compound; symmetry; system; method; remark; result
F/Ge(100), coverage 6.3 F nm⁻², adsorbed on the clean p(2×2) buckled-dimer reconstruction; -; reaction F(g) → F(surface), 1.28 nm² surface cell; r²SCAN+rVV10; this method missed its lab check on metals; average reaction energy from zero to this coverage -4.61 eV
reaction 2/3 Ru3(CO)12(g) + Si3H8(g) → Ru2Si3(s) + 8 CO(g) + 4 H2(g); -; -; r²SCAN+rVV10//rev-vdW-DF2; this method missed its lab check, putting depositions too far uphill; "E_elec(products) − E_elec(reactants) 3.01 eV; ΔG_rxn (200 °C, each gas at 1 bar) -4.01 eV; ΔG_rxn (300 °C, each gas at 1 bar) -5.34 eV; ΔG_rxn (400 °C, each gas at 1 bar) -6.65 eV"
antipolar orthorhombic (Pbca) Hf0.5Zr0.5O2 with Si on 6.25% of the cation sites; -; clamped to the polar phase's (001) plane at +1% biaxial strain, in its own lowest orientation, one quasi-random Hf15Zr15Si2O64 cell; r²SCAN+rVV10; -; "effective coordination number (ECN) of O 3.1; mean bond length of oxygen atoms 2.093 Å"
orthorhombic Sc₅Pd₄Si₆; Immm, No. 71; r2SCAN-optimized geometry with lattice parameters a < b < c; r2SCAN; -; ballistic conductance per unit area across the (111) plane 0.253 ×10¹⁵ S/m²
TiN(001)–amorphous SiO₂–TiN(001) junction with O added at an areal density of 1.7 nm⁻²; -; "O atom (bonded to 2 Si at 1.71 Å and 1 Ti at 2.19 Å; 2.1 Å into the amorphous SiO2 from the electrode's outer plane) in a stack"; PBEsol ΔSCF on r²SCAN geometries; "atoms' shifts narrowly missed their lab check; one small model of the interface; the shift's zero is unsure by a few tenths of an eV"; "O 1s BE shift (reference: mean peak position in amorphous SiO₂, 3–5.5 Å from the metal) -0.02 eV; initial-state O 1s binding-energy shift, referenced to the average in the a-SiO₂ at 3–5.5 Å from the metal 0.53 eV; final-state part of the O 1s CLS (vs. a-SiO₂ mean, 3–5.5 Å from the metal) -0.55 eV"
fifth transition state in the aqueous cleavage of the Si-N bond of Si(NH2)2F-NHSiH3 (a cluster model of silicon nitride) by HF2⁻; -; "3 further explicit waters, etchant at 1 mol/L, associative path; at this point: Si-N breaks"; ωB97M-V/SMD//B3LYP-D4; -; "Wiberg bond order (WBO) of the silicon–nitrogen bond to the leaving group 0.18; IAO net charge q(Si) of the central atom 1.88 e; intrinsic atomic orbital (IAO) charge of the departing nitrogen -0.97 e"
ferroelectric o-phase (Pca21) Hf₀.₅Zr₀.₅O₂ (001) layer between two grounded W (110) contacts; -; 8 cation planes thick, ordered alloy, bcc W strained to fit the film, abrupt single-domain model, polarization counted from cubic fluorite, with 1/6 O removed for each outermost cation at its top interface, polarized toward the top interface, at the interface that the polarization points away from; r²SCAN+rVV10; not checked against measurements; "areal density of O(film)–W(electrode) contacts 18.9 per nm²; smallest interatomic separation between film-side O and electrode-side W 2.07 Å; average O(film)–W(electrode) bond length 2.18 Å; areal density of Zr(film)–W(electrode) contacts 13.9 per nm²; smallest interatomic separation between film-side Zr and electrode-side W 2.94 Å; average Zr(film)–W(electrode) bond length 3.41 Å"
Mo-doped β-Ga₂O₃ (C2/m, 8.33% of Ga sites substituted, 3.2×10²¹ cm⁻³); -; neutral dopant in a periodic supercell, site coordinated by 6 O, undoped r2SCAN lattice parameters, without SOC; LAK on r²SCAN geometries; not checked against measurements; "doped-to-undoped conduction band velocity ratio at the filling level for one electron per dopant, corrected for supercell band folding 0.90; spectral weight retained by the unfolded CB at the energy that one electron per dopant would fill it to 86 %; Mo contribution to the conduction band at the energy reached by filling it with one electron per dopant 7.7 %; fraction of the conduction band on the replaced host atom prior to doping, at the filling level for one electron per dopant 4.0 %"
aqueous equilibrium [Sc(H2O)7]³⁺ + Cl⁻ ⇌ [ScCl(H2O)7]²⁺; -; -; r²SCAN-D4/SMD//B3LYP-D4 with 12 explicit outer waters; "the same calculation in ωB97M-V/SMD missed its lab check; the method's mean absolute error on like measurements is 1.9 log units"; log stability constant (log₁₀ K) at 25 °C -4.8
cubic BAs; F-43m; vacancy of B, net spin 3 μB at charge 0 and 2 μB at charge -1; HISS; "the spin is unsure; such values missed their lab check"; "lattice relaxation energy in charge state 0, starting from the relaxed structure of charge state -1 0.16 eV; Huang-Rhys parameter for charge state 0, from the relaxed geometry of charge state -1 6.4; ħΩ (charge 0, 0/-1 configuration coordinate) 25 meV; lattice relaxation energy in charge state -1, starting from the relaxed structure of charge state 0 0.15 eV; Huang-Rhys parameter for charge state -1, from the relaxed geometry of charge state 0 5.9; ħΩ (charge -1, 0/-1 configuration coordinate) 25 meV"
surface reaction CH₂CH* + O* ⟶ CH₂C* + OH* on the Ru(10-11) slab; -; -; optB88-vdW//rev-vdW-DF2; not checked against measurements; energy change of the surface reaction, each species adsorbed on its own -0.01 eV
BF₃ on Mo(110); -; -; r²SCAN+rVV10//rev-vdW-DF2; the same calculation in rev-vdW-DF2 missed its lab check; "adsorption energy E_ads (negative = bound) -0.89 eV; reaction energy to form it from the gases HF, BH₃ and H₂ -5.18 eV"